{"formula": "GaInSeTe", "sg": "R3m", "case": "freestanding sheet, 3 layers", "xc": "HSE06@PBE", "remark": "doubtful", "ionization potential (IP) [eV]": 4.77}
{"formula": "As₂BGa", "sg": "R3m", "xc": "AM05", "remark": "doubtful: it includes the strain energy of another functional's geometry", "ΔHf [eV/atom]": 0.05}
{"formula": "AlBaSi", "sg": "P6̄m2", "xc": "rev-vdW-DF2", "density of electronic states g(E) within roughly 0.4 eV on either side of the Fermi level [states/eV per atom]": 0.531}
{"formula": "scheelite-type INaO₄", "case": "(001) slab, 11.7 Å film", "xc": "SCAN", "CBM depth below vacuum [eV]": 6.06}
{"formula": "HfZrSnS6", "sg": "P3m1", "xc": "HSE06", "computed largest energy gap near the Fermi level [eV]": 1.555, "computed ε(lowest unoccupied) − ε(highest occupied) [eV]": 1.555}
{"formula": "AlIn₂LiP₄Sr", "sg": "P4̄2m", "xc": "PET-OMat-S (machine-learned potential)", "bulk modulus B [GPa]": 50}
{"formula": "NbMo2", "sg": "P-3m1", "case": "Sn substituting for Nb, under +2.4% of biaxial strain in the (0001) plane ({111} on the underlying cubic axes), 11.1% Sn", "xc": "PBEsol", "lattice parameter along the a axis [Å]": 4.575, "c [Å]": 2.714, "average of the 8 shortest interatomic distances from the doping site [Å]": 2.827, "relative variation of the volume per atom [%]": 0.556}
{"formula": "NiFe", "sg": "R-3m", "case": "(11-20) surface, 6.2 Å film", "xc": "PBEsol", "computed bandgap energy [eV]": 0.00}
{"formula": "Al₂Ni", "sg": "C2/m", "xc": "PET-OMat-S (machine-learned potential)", "ΔHf [eV/atom]": -0.39}
{"formula": "Au₂KNa₅O₂", "sg": "I4/mmm", "xc": "MACE-MPA-0 (machine-learned potential)", "bulk modulus B [GPa]": 33}
{"formula": "Co₃Ru₂Si₅", "sg": "P4/mmm", "xc": "r2SCAN", "density of electronic states g(E) within roughly 0.4 eV on either side of the Fermi level [states/eV per atom]": 0.486}
{"formula": "Al₂CdS₄", "sg": "I4̄", "case": "Ga_Al defect (site 1 of 2), 1 in 10", "xc": "r2SCAN", "remark": "doubtful: it includes the strain energy of another functional's geometry", "energy of substitution [eV]": 1.15}